First-principles data

A hafnium-on-titanium substitution (Hf(Ti)) (site 4 of 4) in Ti8CN4 (space group P-4m2, No. 115) (1 out of 16) was studied in HSE06 hybrid DFT, where its density of states within about 0.4 eV of the Fermi level equals 0.354 states/eV per atom.